Simulation summary

## reaction Ru(CH2CHCH2)2(cod)* → Ru(cyclo[CCH2CH2CHCHCH2CH2CH])(CH2CHCH2)2* + H* on Ru(0001) precovered with 1.9 CH2CHCH2 per nm², 1.59 nm² cell, cod: 1,5-cyclooctadiene
optB88-vdW//rev-vdW-DF2 results
remark: the same calculation in rev-vdW-DF2 missed its lab check on clean surfaces' barriers; the barrier may be too high, as the path starts above the reactants' lowest state; any barrier to entering the layer is left out
E<sub>TS</sub> relative to the gas-phase reactant: 0.05 eV

## the reaction NiCl2* → NiCl* + Cl* on Ni-terminated δ-Ni2Si(100) (axes b < a < c) precovered with 9.6 O per nm², 1.05 nm² cell
r2SCAN+rVV10//rev-vdW-DF2 results
remark: the same calculation in rev-vdW-DF2 missed its lab check on clean surfaces' barriers; the layer has a lower arrangement that the search missed; the barrier may be too high, as the path starts above the reactants' lowest state; the surface itself rearranges; the layer rearranges into a higher form than its reference, and a lower one may exist; may include a further rebuilding of the surface; the saddle is mainly another motion than the bond's breaking
E<sub>TS</sub> relative to the gas-phase reactant: -3.14 eV
ΔΔE_TS (covered − clean, each vs. gas phase): 0.33 eV